Calculations on neutral interstitial H in Sc3Zn2Ga intermetallic [P4/mmm] (24-atom cell) with r2SCAN+D3(BJ)+SOC yield an electronic DOS in a window of about ±0.4 eV centered on the Fermi energy of 0.588 states/eV per atom.

With r²SCAN, we obtain for the tin germanide SnGe4 [Cm] an electronic DOS in a window of about ±0.4 eV centered on the Fermi energy of 0.033 states/eV per atom.

With SCAN+rVV10, we obtain for CoNi5Ga2 intermetallic [I4/mmm] an electronic DOS in a window of about ±0.4 eV centered on the Fermi energy of 0.706 states/eV per atom, a spin polarization near the Fermi level of -60.47 % and a highest spin magnetic moment among all atomic sites of 1.726 μ_B.

With HSE06, we obtain for NiAs-type AlP an electronic DOS in a window of about ±0.4 eV centered on the Fermi energy of 0.104 states/eV per atom.

Calculations on a neutral In self-interstitial in Mg14InBi intermetallic [P-6m2] (48-atom cell) with HSEsol yield an electronic DOS in a window of about ±0.4 eV centered on the Fermi energy of 0.369 states/eV per atom.

Calculations on Ir5In2Sn5 intermetallic [I4mm] with HSE06 (remark: doubtful: the average over energy may be far from the value at the Fermi level itself, and can even change the other way) yield an electronic DOS in a window of about ±0.4 eV centered on the Fermi energy of 0.334 states/eV per atom.

With HISS, we obtain for Ga substituting for Ge (5-fold site) in calcium iridium indium germanide Ca2Ir4InGe3 [C222] (1 in 9) (remark: doubtful: the cells may differ in a second way, such as a distortion that only some of them made, so their differences needn't come from the stated change) an electronic DOS in a window of about ±0.4 eV centered on the Fermi energy of 0.252 states/eV per atom.

With PBEsol, we obtain for As substituting for Si (site 1 of 2) in calcium lanthanum silver silicide CaLaAg4Si4 [P4/mmm] (1 in 16) an electronic DOS in a window of about ±0.4 eV centered on the Fermi energy of 0.269 states/eV per atom.

With HSE06, we obtain for As substituting for Sb (4-fold site) in Ca2IrNi4Sb3 [C222] (1 in 9) an electronic DOS in a window of about ±0.4 eV centered on the Fermi energy of 0.598 states/eV per atom.

Calculations on BaPd2Bi3 intermetallic [R-3m] with vdW-DF2 yield an electronic DOS in a window of about ±0.4 eV centered on the Fermi energy of 0.409 states/eV per atom.

With PBEsol, we obtain for Rh3CoRu3Ti intermetallic [Pmm2] an electronic DOS in a window of about ±0.4 eV centered on the Fermi energy of 1.126 states/eV per atom, a spin polarization near the Fermi level of 1.48 %, a highest spin magnetic moment among all atomic sites of 1.123 μ_B and an enthalpy of mixing ΔH_mix from the Pmm2 end members Rh3Co4Ti and Rh3Ru4Ti of 35.61 meV per atom.

Calculations on Re substituting for Sn in RhSn2 intermetallic [I4/mcm] (1 in 16) with LDA yield an electronic DOS in a window of about ±0.4 eV centered on the Fermi energy of 0.531 states/eV per atom.

With SG4, we obtain for Y4PtAu3 intermetallic [Pmm2] an electronic DOS in a window of about ±0.4 eV centered on the Fermi energy of 0.678 states/eV per atom.

With AM05, we obtain for Zn substituting for Ni (site 3 of 4) in Fe2Pt5Ni7 intermetallic [P4/mmm] (14.3% Zn) an electronic DOS in a window of about ±0.4 eV centered on the Fermi energy of 1.178 states/eV per atom, a spin polarization near the Fermi level of -37.53 %, a cell spin magnetic moment of 10.36 μ_B and a highest spin magnetic moment among all atomic sites of 2.733 μ_B.

With LDA, we obtain for Ti4PbSiN2 [P2/m] (remark: doubtful: the cells may differ in a second way, such as a distortion that only some of them made, so their differences needn't come from the stated change) an electronic DOS in a window of about ±0.4 eV centered on the Fermi energy of 0.584 states/eV per atom.

With HISS, we obtain for Hf substituting for Ta (site 2 of 4) in Ta4Nb4AsP7 [Cm] (1 in 8) an electronic DOS in a window of about ±0.4 eV centered on the Fermi energy of 0.160 states/eV per atom.